First-principles data

We ran r2SCAN on Ba<sub>2</sub>Nd<sub>2</sub>O<sub>5</sub> on 4H-SiC (remark: a learned potential made the glass) and found that its dielectric layer mass density is 5.596 g/cm³ and its insulator's high-frequency relative permittivity ε<sub>∞</sub> is 3.704.
We ran r2SCAN on Ba<sub>0.7</sub>Zr<sub>0.3</sub>O<sub>1.3</sub> on GaN (remark: a learned potential made the glass) and found that its dielectric layer mass density is 5.016 g/cm³ and its insulator's high-frequency relative permittivity ε<sub>∞</sub> is 3.474.
We ran r2SCAN on amorphous BeHfO3 on InGaAs2 (remark: a learned potential made the glass; this method failed its lab check) and found that its dielectric layer mass density is 7.036 g/cm³ and its insulator's high-frequency relative permittivity ε<sub>∞</sub> is 3.651.
When Hf<sub>0.8</sub>La<sub>0.2</sub>O<sub>1.9</sub> on GaN is calculated with r2SCAN (remark: a learned potential made the glass), the dielectric layer mass density is 8.178 g/cm³ and the insulator's high-frequency relative permittivity ε<sub>∞</sub> is 4.008.
When Al<sub>0.6</sub>Y<sub>0.4</sub>O<sub>1.5</sub> on Si is calculated with r2SCAN (remark: a learned potential made the glass; this method failed its lab check), the dielectric layer mass density is 3.874 g/cm³ and the insulator's high-frequency relative permittivity ε<sub>∞</sub> is 3.138.
When Ta<sub>0.6</sub>Zn<sub>0.4</sub>O<sub>1.63</sub>N<sub>0.18</sub> on Ge is calculated with r2SCAN (remark: a learned potential made the glass; this method failed its lab check), the dielectric layer mass density is 7.014 g/cm³ and the insulator's high-frequency relative permittivity ε<sub>∞</sub> is 4.256.
We ran r2SCAN on HfO<sub>2</sub> on AlGaAs<sub>2</sub> (remark: a learned potential made the glass; this method failed its lab check) and found that its dielectric layer mass density is 8.912 g/cm³ and its insulator's high-frequency relative permittivity ε<sub>∞</sub> is 4.128.
We ran r2SCAN on amorphous Hf0.8La0.2O1.9 on Si (remark: a learned potential made the glass; this method failed its lab check) and found that its dielectric layer mass density is 8.178 g/cm³ and its insulator's high-frequency relative permittivity ε<sub>∞</sub> is 4.008.
When B<sub>2</sub>Si<sub>2</sub>O<sub>7</sub> on single-layer MoTe<sub>2</sub> is calculated with r2SCAN (remark: a learned potential made the glass; this method failed its lab check), the dielectric layer mass density is 1.890 g/cm³ and the insulator's high-frequency relative permittivity ε<sub>∞</sub> is 2.024.
When Zr<sub>0.8</sub>B<sub>0.2</sub>O<sub>1.63</sub>N<sub>0.18</sub> on single-layer MoS<sub>2</sub> is calculated with r2SCAN (remark: a learned potential made the glass; this method failed its lab check), the dielectric layer mass density is 4.774 g/cm³ and the insulator's high-frequency relative permittivity ε<sub>∞</sub> is 4.433.
We ran r2SCAN on Mg<sub>0.8</sub>Nd<sub>0.2</sub>O<sub>1.1</sub> on GaN (remark: a learned potential made the glass) and found that its dielectric layer mass density is 4.104 g/cm³ and its insulator's high-frequency relative permittivity ε<sub>∞</sub> is 3.270.
We ran r2SCAN on GaLuO<sub>3</sub> on 4H-SiC (remark: a learned potential made the glass) and found that its dielectric layer mass density is 7.320 g/cm³ and its insulator's high-frequency relative permittivity ε<sub>∞</sub> is 3.510.
We ran r2SCAN on B<sub>0.8</sub>Ga<sub>0.2</sub>O<sub>1.5</sub> on GaN (remark: a learned potential made the glass) and found that its dielectric layer mass density is 2.169 g/cm³ and its insulator's high-frequency relative permittivity ε<sub>∞</sub> is 2.148.
When amorphous Hf0.9Zr0.1O2 on monolayer WS2 is calculated with r2SCAN (remark: a learned potential made the glass; this method failed its lab check), the dielectric layer mass density is 8.398 g/cm³ and the insulator's high-frequency relative permittivity ε<sub>∞</sub> is 4.052.
We ran r2SCAN on amorphous Hf0.8P0.2O2.1 on Ge (remark: a learned potential made the glass; this method failed its lab check) and found that its dielectric layer mass density is 6.860 g/cm³ and its insulator's high-frequency relative permittivity ε<sub>∞</sub> is 3.369.
We ran r2SCAN on Al<sub>2</sub>Zr<sub>2</sub>O<sub>7</sub> on single-layer WS<sub>2</sub> (remark: a learned potential made the glass; this method failed its lab check) and found that its dielectric layer mass density is 4.207 g/cm³ and its insulator's high-frequency relative permittivity ε<sub>∞</sub> is 3.596.
We ran r2SCAN on amorphous Ge0.6Ga0.4O1.8 on 4H-SiC (remark: a learned potential made the glass) and found that its dielectric layer mass density is 3.872 g/cm³ and its insulator's high-frequency relative permittivity ε<sub>∞</sub> is 2.729.
We ran r2SCAN on Si<sub>0.6</sub>B<sub>0.4</sub>O<sub>1.8</sub> on GaN (remark: a learned potential made the glass) and found that its dielectric layer mass density is 1.946 g/cm³ and its insulator's high-frequency relative permittivity ε<sub>∞</sub> is 2.038.
When Ga<sub>0.9</sub>Ba<sub>0.1</sub>O<sub>1.45</sub> on 4H-SiC is calculated with r2SCAN (remark: a learned potential made the glass), the dielectric layer mass density is 4.756 g/cm³ and the insulator's high-frequency relative permittivity ε<sub>∞</sub> is 3.195.
When amorphous Ti0.6Hf0.4O2 on GaN is calculated with r2SCAN (remark: a learned potential made the glass), the dielectric layer mass density is 5.607 g/cm³ and the insulator's high-frequency relative permittivity ε<sub>∞</sub> is 4.509.
When amorphous P0.7Sc0.3O2.2 on InGaP2 is calculated with r2SCAN (remark: a learned potential made the glass; this method failed its lab check), the dielectric layer mass density is 2.296 g/cm³ and the insulator's high-frequency relative permittivity ε<sub>∞</sub> is 2.339.
When Hf<sub>0.7</sub>Ti<sub>0.3</sub>O<sub>2</sub> on GaN is calculated with r2SCAN (remark: a learned potential made the glass), the dielectric layer mass density is 7.440 g/cm³ and the insulator's high-frequency relative permittivity ε<sub>∞</sub> is 4.368.
We ran r2SCAN on La<sub>0.8</sub>Si<sub>0.2</sub>O<sub>1.6</sub> on 4H-SiC (remark: a learned potential made the glass) and found that its dielectric layer mass density is 5.597 g/cm³ and its insulator's high-frequency relative permittivity ε<sub>∞</sub> is 3.793.
We ran r2SCAN on Be<sub>0.7</sub>Y<sub>0.3</sub>O<sub>1.15</sub> on GaN (remark: a learned potential made the glass) and found that its dielectric layer mass density is 3.701 g/cm³ and its insulator's high-frequency relative permittivity ε<sub>∞</sub> is 3.163.
When Ba<sub>0.8</sub>Ti<sub>0.2</sub>O<sub>1.2</sub> on 4H-SiC is calculated with r2SCAN (remark: a learned potential made the glass), the dielectric layer mass density is 4.785 g/cm³ and the insulator's high-frequency relative permittivity ε<sub>∞</sub> is 3.416.
We ran r2SCAN on SiO<sub>2</sub> on single-layer WSe<sub>2</sub> (remark: a learned potential made the glass; this method failed its lab check) and found that its dielectric layer mass density is 2.308 g/cm³ and its insulator's high-frequency relative permittivity ε<sub>∞</sub> is 2.179.
We ran r2SCAN on Mg<sub>0.7</sub>Hf<sub>0.3</sub>O<sub>1.3</sub> on GaN (remark: a learned potential made the glass) and found that its dielectric layer mass density is 5.459 g/cm³ and its insulator's high-frequency relative permittivity ε<sub>∞</sub> is 3.300.
We ran r2SCAN on amorphous Tm0.9Ga0.1O1.5 on GaN (remark: a learned potential made the glass) and found that its dielectric layer mass density is 8.607 g/cm³ and its insulator's high-frequency relative permittivity ε<sub>∞</sub> is 3.689.
When Ta<sub>0.9</sub>Sr<sub>0.1</sub>O<sub>2.35</sub> on Si is calculated with r2SCAN (remark: a learned potential made the glass; this method failed its lab check), the dielectric layer mass density is 6.821 g/cm³ and the insulator's high-frequency relative permittivity ε<sub>∞</sub> is 3.843.
We ran r2SCAN on amorphous Ta0.6Y0.4O2.1 on GaN (remark: a learned potential made the glass) and found that its dielectric layer mass density is 6.643 g/cm³ and its insulator's high-frequency relative permittivity ε<sub>∞</sub> is 3.876.
When amorphous Ta0.9Si0.1O1.78N0.45 on GaN is calculated with r2SCAN (remark: a learned potential made the glass), the dielectric layer mass density is 6.982 g/cm³ and the insulator's high-frequency relative permittivity ε<sub>∞</sub> is 4.517.
We ran r2SCAN on Mg<sub>0.8</sub>Ta<sub>0.2</sub>O<sub>1.3</sub> on SiGe<sub>3</sub> (remark: a learned potential made the glass; this method failed its lab check) and found that its dielectric layer mass density is 4.536 g/cm³ and its insulator's high-frequency relative permittivity ε<sub>∞</sub> is 3.135.